{"formula": "Li3W(PO4)2", "sg": "C2/m", "xc": "r2SCAN+U", "absolute local spin moment on W including SOC [μ_B]": 1.54}